Computed values

Task: estimate the HSE06 hybrid DFT result for Hf on Ga's site in GaAlSb2 in P-4m2 (an ordered alloy).
Answer: nearest-neighbour Hf–Sb distance, charge state +1 2.78 Å, off-center distance of the Hf dopant, charge state +1 0.04 Å, nearest-neighbour Hf–Sb distance, charge state 0 2.79 Å and off-center distance of the Hf dopant, charge state 0 0.04 Å